crystal	symmetry	functional	result
GaBiSO6	#149	MS2	m_e* 0.67 m₀
ordered Zn0.4Hg0.6S0.2Se0.8	#160	HSE06 hybrid DFT	computed direct gap E_g,dir 0.479 eV